We ran r²SCAN+rVV10 on α-PbO2-type TiO2 with 1 Te for Ti in 8 formula units (stress-free, space group P1) (remark: not checked against measurements; the α-PbO2-type cell's phonons weren't tested) and found that its min. lattice const. is 4.635 Å, its median of the lattice constants a, b and c is 4.956 Å, its longest lattice parameter is 5.523 Å, its V/f.u. is 31.71 Å3 and its max. displacement from ideal site is 0.28 Å.

When Ge-doped anatase TiO₂ (3 Ge replacing Ti per 8 f.u.) (space group P2, single quasi-random configuration, relaxed stress-free cell) is calculated with r²SCAN+rVV10 (remark: not checked against measurements), the min. lattice const. is 3.739 Å, the median of the lattice constants a, b and c is 3.739 Å, the longest lattice parameter is 9.429 Å, the V/f.u. is 32.96 Å3 and the max. displacement from ideal site is 0.09 Å.

When ilmenite PrAlO₃ (SG R3̄, σ_ij = 0) is calculated with r²SCAN+rVV10 (remark: not checked against measurements; the ilmenite-type cell's phonons weren't tested), the min. lattice const. is 5.286 Å, the median of the lattice constants a, b and c is 5.286 Å, the longest lattice parameter is 15.048 Å, the V/f.u. is 60.70 Å3 and the max. displacement from ideal site is 0.19 Å.

We ran r²SCAN+rVV10 on brookite TiO2 with 2 Ce for Ti in 8 formula units (one quasi-random cell, stress-free, space group Pc) (remark: not checked against measurements; the brookite cell's phonons weren't tested) and found that its min. lattice const. is 5.298 Å, its median of the lattice constants a, b and c is 5.622 Å, its longest lattice parameter is 9.692 Å, its V/f.u. is 36.08 Å3 and its max. displacement from ideal site is 0.36 Å.

When ilmenite-type GdScO3 (stress-free, space group R-3) is calculated with r²SCAN+rVV10 (remark: not checked against measurements; the ilmenite-type cell's phonons weren't tested), the min. lattice const. is 5.563 Å, the median of the lattice constants a, b and c is 5.563 Å, the longest lattice parameter is 14.742 Å, the V/f.u. is 65.84 Å3 and the max. displacement from ideal site is 0.12 Å.

We ran r²SCAN+rVV10 on anatase TiO2 with 1 Y for Ti and 1 P for Ti in 8 formula units (lowest arrangement found, stress-free, space group Cm) (remark: not checked against measurements; the anatase cell is partly reconstructed) and found that its min. lattice const. is 3.525 Å, its median of the lattice constants a, b and c is 3.771 Å, its longest lattice parameter is 10.377 Å, its V/f.u. is 34.20 Å3 and its max. displacement from ideal site is 1.14 Å.

When TiO₂:W (anatase, 2 W in place of Ti plus 1 vacant Ti site per 8 f.u.) (most stable arrangement identified, P2 cell fully relaxed at 0 GPa) is calculated with r²SCAN+rVV10 (remark: not checked against measurements), the min. lattice const. is 3.822 Å, the median of the lattice constants a, b and c is 3.822 Å, the longest lattice parameter is 9.328 Å, the V/f.u. is 34.05 Å3 and the max. displacement from ideal site is 0.33 Å.

We ran r²SCAN+rVV10 on Hf-substituted brookite TiO₂ (1 Hf replacing Ti per 8 formula units) (zero-stress equilibrium geometry, P1 symmetry) (remark: not checked against measurements; the brookite cell's phonons weren't tested) and found that its min. lattice const. is 5.168 Å, its median of the lattice constants a, b and c is 5.480 Å, its longest lattice parameter is 9.261 Å, its V/f.u. is 32.78 Å3 and its max. displacement from ideal site is 0.16 Å.

We ran r²SCAN+rVV10 on an α-PbO₂-type TiO₂ supercell of 8 formula units with 1 Ti replaced by In and another 1 by P (most stable arrangement identified, P1 cell fully relaxed at 0 GPa) (remark: not checked against measurements; the α-PbO2-type cell's phonons weren't tested) and found that its min. lattice const. is 4.587 Å, its median of the lattice constants a, b and c is 4.818 Å, its longest lattice parameter is 5.644 Å, its V/f.u. is 31.18 Å3 and its max. displacement from ideal site is 0.58 Å.

When PbHfO₃ (structure type: defect pyrochlore) (stress-free, space group Ima2) is calculated with r²SCAN+rVV10 (remark: not checked against measurements; the defect-pyrochlore cell's phonons weren't tested), the min. lattice const. is 10.848 Å, the median of the lattice constants a, b and c is 10.848 Å, the longest lattice parameter is 11.122 Å, the V/f.u. is 81.79 Å3 and the max. displacement from ideal site is 2.14 Å.

When brookite TiO2 with 1 Al for Ti and 1 F for O in 16 formula units (lowest arrangement found, stress-free, space group P1) is calculated with r²SCAN+rVV10 (remark: not checked against measurements; the brookite cell's phonons weren't tested), the min. lattice const. is 5.112 Å, the median of the lattice constants a, b and c is 5.431 Å, the longest lattice parameter is 9.146 Å, the V/f.u. is 31.74 Å3 and the max. displacement from ideal site is 0.13 Å.

When α-PbO2-type TiO2 with 1 La for Ti and 1 Sb for Ti in 8 formula units (lowest arrangement found, stress-free, space group C2) is calculated with r²SCAN+rVV10 (remark: not checked against measurements; the α-PbO2-type cell is partly reconstructed; the α-PbO2-type cell's phonons weren't tested), the min. lattice const. is 4.628 Å, the median of the lattice constants a, b and c is 5.057 Å, the longest lattice parameter is 5.609 Å, the V/f.u. is 32.75 Å3 and the max. displacement from ideal site is 0.79 Å.

We ran r²SCAN+rVV10 on α-PbO₂-like TiO₂ with C occupying 1 of the Ti sites in 8 formula units (zero-stress equilibrium geometry, P1 symmetry) (remark: not checked against measurements; the α-PbO2-type cell's phonons weren't tested) and found that its min. lattice const. is 4.599 Å, its median of the lattice constants a, b and c is 4.886 Å, its longest lattice parameter is 5.498 Å, its V/f.u. is 30.88 Å3 and its max. displacement from ideal site is 1.17 Å.

We ran r²SCAN+rVV10 on anatase TiO₂:Ga,H (2 Ga replacing Ti, 2 interstitial H, 8-formula-unit cell) (most stable arrangement identified, P21 cell fully relaxed at 0 GPa) (remark: not checked against measurements) and found that its min. lattice const. is 3.745 Å, its median of the lattice constants a, b and c is 3.745 Å, its longest lattice parameter is 9.683 Å, its V/f.u. is 33.94 Å3 and its max. displacement from ideal site is 0.59 Å.

We ran r²SCAN+rVV10 on anatase TiO2 with 2 B for Ti and 1 O vacancy in 8 formula units (lowest arrangement found, stress-free, space group P1) (remark: not checked against measurements; the anatase cell is probably only metastable) and found that its min. lattice const. is 3.710 Å, its median of the lattice constants a, b and c is 3.823 Å, its longest lattice parameter is 9.439 Å, its V/f.u. is 33.43 Å3 and its max. displacement from ideal site is 1.20 Å.

When anatase TiO2 with 2 P for Ti and 2 N for O in 8 formula units (lowest arrangement found, stress-free, space group P21) is calculated with r²SCAN+rVV10 (remark: not checked against measurements), the min. lattice const. is 3.721 Å, the median of the lattice constants a, b and c is 3.721 Å, the longest lattice parameter is 9.881 Å, the V/f.u. is 33.98 Å3 and the max. displacement from ideal site is 1.00 Å.

We ran r²SCAN+rVV10 on RbTaO₃ (structure type: defect pyrochlore) (stress-free, space group Fd-3m) (remark: not checked against measurements; the defect-pyrochlore cell's phonons weren't tested) and found that its min. lattice const. is 10.666 Å, its median of the lattice constants a, b and c is 10.666 Å, its longest lattice parameter is 10.666 Å, its V/f.u. is 75.85 Å3 and its max. displacement from ideal site is 0.05 Å.

When anatase TiO₂:Ga,H (1 Ga replacing Ti, 1 interstitial H, 8-formula-unit cell) (most stable arrangement identified, P1 cell fully relaxed at 0 GPa) is calculated with r²SCAN+rVV10 (remark: not checked against measurements), the min. lattice const. is 3.767 Å, the median of the lattice constants a, b and c is 3.775 Å, the longest lattice parameter is 9.583 Å, the V/f.u. is 34.06 Å3 and the max. displacement from ideal site is 0.44 Å.

When anatase TiO2 with 2 La for Ti and 2 F for O in 8 formula units (lowest arrangement found, stress-free, space group P-1) is calculated with r²SCAN+rVV10 (remark: not checked against measurements; the anatase cell is partly reconstructed), the min. lattice const. is 3.741 Å, the median of the lattice constants a, b and c is 3.779 Å, the longest lattice parameter is 11.052 Å, the V/f.u. is 38.65 Å3 and the max. displacement from ideal site is 1.14 Å.

When anatase TiO₂ co-doped with 1 Al and 1 V on Ti sites per 8 formula units (most stable arrangement identified, P2 cell fully relaxed at 0 GPa) is calculated with r²SCAN+rVV10 (remark: not checked against measurements), the min. lattice const. is 3.742 Å, the median of the lattice constants a, b and c is 3.742 Å, the longest lattice parameter is 9.456 Å, the V/f.u. is 33.09 Å3 and the max. displacement from ideal site is 0.11 Å.

When α-PbO₂-type TiO₂ co-doped with 1 Ta on Ti sites and 1 N on O sites in 8 formula units (most stable arrangement identified, P1 cell fully relaxed at 0 GPa) is calculated with r²SCAN+rVV10 (remark: not checked against measurements; the α-PbO2-type cell's phonons weren't tested), the min. lattice const. is 4.566 Å, the median of the lattice constants a, b and c is 4.917 Å, the longest lattice parameter is 5.531 Å, the V/f.u. is 31.04 Å3 and the max. displacement from ideal site is 0.09 Å.

We ran r²SCAN+rVV10 on ilmenite CaSnO₃ (SG R3̄, σ_ij = 0) (remark: not checked against measurements; the ilmenite-type cell's phonons weren't tested) and found that its min. lattice const. is 5.493 Å, its median of the lattice constants a, b and c is 5.493 Å, its longest lattice parameter is 15.215 Å, its V/f.u. is 66.26 Å3 and its max. displacement from ideal site is 0.08 Å.

We ran r²SCAN+rVV10 on anatase TiO2 with 4 F for O and 1 Ti vacancy in 16 formula units (lowest arrangement found, stress-free, space group C2) (remark: not checked against measurements) and found that its min. lattice const. is 3.791 Å, its median of the lattice constants a, b and c is 3.791 Å, its longest lattice parameter is 9.436 Å, its V/f.u. is 33.90 Å3 and its max. displacement from ideal site is 0.27 Å.

When wurtzite MgO with 6 Be for Mg in 16 formula units (lowest arrangement found, stress-free, space group P1) is calculated with r²SCAN+rVV10 (remark: not checked against measurements; the wurtzite cell's phonons weren't tested), the min. lattice const. is 3.106 Å, the median of the lattice constants a, b and c is 3.214 Å, the longest lattice parameter is 4.405 Å, the V/f.u. is 18.77 Å3 and the max. displacement from ideal site is 0.35 Å.

We ran r²SCAN+rVV10 on an α-PbO₂-type TiO₂ supercell of 8 formula units with 2 Ti replaced by In and another 2 by Ta (lowest-energy configuration found, relaxed to zero stress, space group P1̄) (remark: not checked against measurements; the α-PbO2-type cell's phonons weren't tested) and found that its min. lattice const. is 4.664 Å, its median of the lattice constants a, b and c is 5.031 Å, its longest lattice parameter is 5.665 Å, its V/f.u. is 33.23 Å3 and its max. displacement from ideal site is 0.23 Å.

When brookite TiO2 with 1 Zr for Ti in 16 formula units (stress-free, space group P1) is calculated with r²SCAN+rVV10 (remark: not checked against measurements; the brookite cell's phonons weren't tested), the min. lattice const. is 5.149 Å, the median of the lattice constants a, b and c is 5.463 Å, the longest lattice parameter is 9.219 Å, the V/f.u. is 32.41 Å3 and the max. displacement from ideal site is 0.18 Å.

We ran r²SCAN+rVV10 on defective TiO₂ (structure type α-PbO₂) with 1 O missing and 1 Ti substituted by Ca in 12 f.u. (most stable arrangement identified, P1 cell fully relaxed at 0 GPa) (remark: not checked against measurements; the α-PbO2-type cell is partly reconstructed; the α-PbO2-type cell's phonons weren't tested) and found that its min. lattice const. is 4.605 Å, its median of the lattice constants a, b and c is 4.954 Å, its longest lattice parameter is 5.523 Å, its V/f.u. is 31.49 Å3 and its max. displacement from ideal site is 0.83 Å.

When anatase TiO2 with 5 Zr for Ti in 8 formula units (one quasi-random cell, stress-free, space group P2) is calculated with r²SCAN+rVV10 (remark: not checked against measurements), the min. lattice const. is 3.916 Å, the median of the lattice constants a, b and c is 3.916 Å, the longest lattice parameter is 10.291 Å, the V/f.u. is 39.46 Å3 and the max. displacement from ideal site is 0.17 Å.

We ran r²SCAN+rVV10 on α-PbO₂-type TiO₂ co-doped with 1 La on Ti sites and 1 F on O sites in 16 formula units (most stable arrangement identified, P1 cell fully relaxed at 0 GPa) (remark: not checked against measurements; the α-PbO2-type cell is partly reconstructed; the α-PbO2-type cell's phonons weren't tested) and found that its min. lattice const. is 4.615 Å, its median of the lattice constants a, b and c is 4.959 Å, its longest lattice parameter is 5.540 Å, its V/f.u. is 31.69 Å3 and its max. displacement from ideal site is 0.56 Å.

We ran r²SCAN+rVV10 on anatase TiO2 with 2 Sr for Ti and 2 O vacancies in 8 formula units (lowest arrangement found, stress-free, space group P-1) (remark: not checked against measurements; the anatase cell is probably only metastable; the anatase cell is partly reconstructed) and found that its min. lattice const. is 3.695 Å, its median of the lattice constants a, b and c is 3.913 Å, its longest lattice parameter is 10.850 Å, its V/f.u. is 38.93 Å3 and its max. displacement from ideal site is 1.41 Å.

We ran r²SCAN+rVV10 on α-PbO2-type TiO2 with 2 Sc for Ti and 1 Mo for Ti in 8 formula units (lowest arrangement found, stress-free, space group P1) (remark: not checked against measurements; the α-PbO2-type cell's phonons weren't tested) and found that its min. lattice const. is 4.635 Å, its median of the lattice constants a, b and c is 4.961 Å, its longest lattice parameter is 5.559 Å, its V/f.u. is 31.95 Å3 and its max. displacement from ideal site is 0.28 Å.

We ran r²SCAN+rVV10 on the 4H phase of BaTiO₃ (zero-stress equilibrium geometry, P21 symmetry) (remark: not checked against measurements; the 4H hexagonal cell's phonons weren't tested) and found that its min. lattice const. is 5.738 Å, its median of the lattice constants a, b and c is 5.760 Å, its longest lattice parameter is 9.454 Å, its V/f.u. is 67.60 Å3 and its max. displacement from ideal site is 0.13 Å.